Q: What does MACE-MPA-0 (machine-learned potential) give for the barium strontium tantalum oxide BaSrTa2O6 (P4/mmm, no. 123)?
A: The formation energy per atom is -3.00 eV/atom.

Q: What does GGA-PBEsol give for layered perovskite K2MnF4?
A: The cell volume per atom is 16.4 Å³/atom.

Q: What does PBE+U give for the lithium chromium silver oxide Li2Cr6AgO12 (P-3, no. 147)?
A: The formation energy per atom is -2.09 eV/atom.

Q: What does PBE+U give for the lithium chromium fluoride Li2CrF5 (C2/c, no. 15)?
A: The cell parameter a is 10.21 Å, the b is 5.160 Å, the length of lattice vector c is 7.153 Å and the angle between the a and c axes of the conventional cell is 111.7 deg.

Task: estimate the rev-vdW-DF2 result for a 2D sheet of platinum selenide PtSe.
Answer: E_vac − E_F 5.02 eV

Task: estimate the GW (G0W0 from PBE) result for the titanium germanide TiGe (F-43m, no. 216) (remark: doubtful: the step to a band edge, which was taken from another method's bands, may not hold here).
Answer: calculated bandgap 0.44 eV

Q: What does TPSS give for the nickel germanide Ni2Ge (P63/mmc, no. 194) (under 6 GPa pressure)?
A: The DOS within ~0.2 eV of E_F is 0.585 states/eV per atom.

Task: estimate the PET-OMAD-S (machine-learned potential) result for B2 YRh (Pm-3m).
Answer: isotropic aggregate V_P 4.297 km/s, shear sound speed (polycrystalline) 1.953 km/s and Debye temperature Θ_D from the average sound velocity 244.3 K